crystal & system & theory & remark & result \\
\hline
polar Pca2₁ ZrO2 with cation-site fractions of 3.12% Ga and 3.12% Nb & unstressed, one Zr30GaNbO64 special quasi-random structure, single-domain, long axis labelled 1, positive 3 along the polarization relative to the fluorite parent phase & HSE & not checked against measurements & piezoelectric constant d33 -1.7 pm/V; piezoelectric constant d31 -6.9 pm/V; piezoelectric constant d32 -2.6 pm/V; piezoelectric constant d15 -5.8 pm/V; piezoelectric constant d24 8.4 pm/V; piezoelectric constant d33,f of a clamped film (along c) -4.03 pm/V \\
Mg-Hf co-doped wurtzite AlN with 4.17% Mg and 4.17% Hf on the cation sites & no applied stress, one SQS realization with cell contents Al44Mg2Hf2N48, uniformly poled (one domain) & DFT-LDA & the same calculation in r2SCAN+rVV10 missed its lab check & piezoelectric constant d33 7.9 pm/V; piezoelectric constant d31 -3.2 pm/V; piezoelectric constant d15 -3.2 pm/V; piezoelectric constant d33,f of a clamped film (along c) 5.64 pm/V \\
wurtzite GaN with Zn on 16.7% of the cation sites and Nb on 8.33% of the cation sites & stress-free, one quasi-random Ga36Zn8Nb4N48 cell, single domain & DFT-LDA & the same calculation in r2SCAN+rVV10 missed its lab check & piezoelectric constant d33 4.0 pm/V; piezoelectric constant d31 -1.8 pm/V; piezoelectric constant d15 -3.2 pm/V; piezoelectric constant d33,f of a clamped film (along c) 2.84 pm/V \\
wurtzite AlN with La on 33.3% of the cation sites & stress-free, one quasi-random Al32La16N48 cell, single domain & DFT-LDA & the same calculation in r2SCAN+rVV10 missed its lab check & piezoelectric constant d33 11.9 pm/V; piezoelectric constant d31 -6.9 pm/V; piezoelectric constant d15 -22.6 pm/V; piezoelectric constant d33,f of a clamped film (along c) 5.74 pm/V \\
Be-Si co-doped wurtzite GaN with 25% Be and 25% Si on the cation sites & no applied stress, one SQS realization with cell contents Ga24Be12Si12N48, uniformly poled (one domain) & HSE & the same calculation in r2SCAN+rVV10 missed its lab check & piezoelectric constant d33 1.6 pm/V; piezoelectric constant d31 -0.7 pm/V; piezoelectric constant d15 -1.2 pm/V; piezoelectric constant d33,f of a clamped film (along c) 1.25 pm/V \\
polar orthorhombic (Pca21) HfO2 with Ce on 6.25% of the cation sites & unstressed, one Hf30Ce2O64 special quasi-random structure, single-domain, long axis labelled 1, positive 3 along the polarization relative to the fluorite parent phase & DFT-LDA & not checked against measurements & piezoelectric constant d33 -2.9 pm/V; piezoelectric constant d31 -1.2 pm/V; piezoelectric constant d32 -1.8 pm/V; piezoelectric constant d15 -1.2 pm/V; piezoelectric constant d24 7.7 pm/V; piezoelectric constant d33,f of a clamped film (along c) -4.00 pm/V \\
polar orthorhombic (Pca21) Hf0.25Zr0.75O2 with Ba on 6.25% of the cation sites and compensating vacancies on 3.12% of the O sites & stress-free, one quasi-random Zr23Hf7Ba2O62 cell, single domain, axis 1 the long one and 3 along the polarization as counted from fluorite & r²SCAN & not checked against measurements & piezoelectric constant d33 -2.1 pm/V; piezoelectric constant d31 -3.4 pm/V; piezoelectric constant d32 -5.2 pm/V; piezoelectric constant d15 -6.5 pm/V; piezoelectric constant d24 5.6 pm/V; piezoelectric constant d33,f of a clamped film (along c) -4.67 pm/V \\
polar o-ZrO2 with 18.8% of the cations replaced by Fe and 4.69% of the O sites left vacant as compensation & unstressed, one Zr26Fe6O61 special quasi-random structure, single-domain, long axis labelled 1, positive 3 along the polarization relative to the fluorite parent phase & GGA-PBEsol & not checked against measurements; the gap is narrow, which makes responses unsure & piezoelectric constant d33 -4.9 pm/V; piezoelectric constant d31 -8.0 pm/V; piezoelectric constant d32 -2.8 pm/V; piezoelectric constant d15 -7.7 pm/V; piezoelectric constant d24 9.0 pm/V; piezoelectric constant d33,f of a clamped film (along c) -7.36 pm/V \\